DFT results

When Al2GeO5 in Cmcm is calculated with r2SCAN, the formation enthalpy is -2.70 eV atom⁻¹.